{"compound": "unsupported (101) nanosheet comprising 8 cationic layers of m-ZrO2 (P21/c)", "system": "H2O adsorbed on both faces, 3 per 42 Å² on each", "method": "PBEsol on r2SCAN+rVV10 geometries", "remark": "not checked against measurements; sensitive to the arrangement of H", "magnitude of the difference between its faces' vacuum levels [eV]": 0.01}
{"compound": "t-HfO2 (110) slab in vacuum (P42/nmc, 6 cation layers)", "system": "Miller indices referred to a 3.6 × 3.6 × 5.2 Å cell, 2 NH3 adsorbed per 26 Å² surface cell on each side", "method": "HSE06 on r2SCAN+rVV10 geometries", "remark": "not checked against measurements; it may have no barrier to the lower form; sensitive to the arrangement of H; only metastable", "magnitude of the difference between its faces' vacuum levels [eV]": 0.02}
{"compound": "t-Hf0.5Zr0.5O2 (101) slab in vacuum (P42/nmc, 5 cation layers)", "system": "Miller indices referred to a 3.6 × 3.6 × 5.2 Å cell, alternating Hf and Zr planes, 3 HCl adsorbed per 45 Å² cell on each surface", "method": "r2SCAN on r2SCAN+rVV10 geometries", "remark": "not checked against measurements; it may have no barrier to the lower form; sensitive to the arrangement of H; only metastable", "magnitude of the difference between its faces' vacuum levels [eV]": 0.23}
{"compound": "a free-standing (110) film of 4 cation layers cut from α-PbO2-type (Pbcn) GeO2", "system": "indexed on a 4.3 × 5.3 × 4.8 Å cell, with 2 HF taken up on each face per 33 Å² cell", "method": "r2SCAN on r2SCAN+rVV10 geometries", "remark": "not checked against measurements; sensitive to the arrangement of H", "magnitude of the difference between its faces' vacuum levels [eV]": 0.00}
{"compound": "free-standing rutile (P42/mnm) SnO2(110) slab with 4 cation layers", "system": "4 adsorbed HF per face in a 2×1 cell (43 Å²)", "method": "LDA on r2SCAN+rVV10 geometries", "remark": "not checked against measurements; some molecules are loosely bound and turn easily; sensitive to the arrangement of H", "magnitude of the difference between its faces' vacuum levels [eV]": 0.00}